Simulation summary

hydroxylated α-cristobalite SiO2(101) (single silanols, 4.9 OH/nm²), band of the rock of CH3 bonded to Si (mixed with the antisymmetric Si-C stretch of CH3 bonded to Si; the 2nd highest in wavenumber of 3 such; 2 modes per cell) at the reacting site before the step O-SiMe3* + SiH2Cl2 → O-SiH2Cl* + SiMe3Cl (earlier: SiMe3(NMe2) binds at O-H and loses NMe2 as HNMe2), 1.6 nm² per periodic cell
functional: r2SCAN+rVV10
remark: such values missed their lab check in r2SCAN+rVV10
ω_harm (lowest mode of the band): 758 cm-1
harmonic vibrational frequency of the band's highest mode: 767 cm-1